* tetragonal FePt5Zn4 (No. 123): r2SCAN+rVV10 energy of formation -0.6 eV per atom